low-density a-InGaZnO4 model with ρ = 5.53 g·cm⁻³, O atom (bonded to 1 In, 2 Ga and 1 Zn; 2.96 Å from the defect) at interstitial H (charge -1; as a hydroxyl; nearest metals Ga at 2.3 Å, Ga at 2.4 Å, Ga at 3.0 Å, Ga at 3.0 Å and Ga at 3.1 Å) / LAK on r2SCAN geometries (remark: such values missed their lab check; a learned potential made the glass; metals trap two of the electrons, and in HSE06 such forms are almost never as stable as charge +1; includes a lasting rearrangement of the glass) / C_Q(¹⁷O): 3.05 MHz